According to r2SCAN+rVV10, F-43m GaAs(110) on P-4m2 AlInAs2(100) [zincblende (110)], fit 3 has an ideal work of separation of 1.01 J m⁻², a smallest atom-to-atom distance between the two slabs of 2.46 Å and an interface dipole energy of 0.03 eV.